compound  space group  method  remark  formation energy [eV per atom]
W7Ru intermetallic  C2/m  r²SCAN  -  0.09
Fr2KYBr6 (francium potassium yttrium bromide)  Fm-3m  HSE06  doubtful: it includes the strain energy of another functional's geometry  -2.07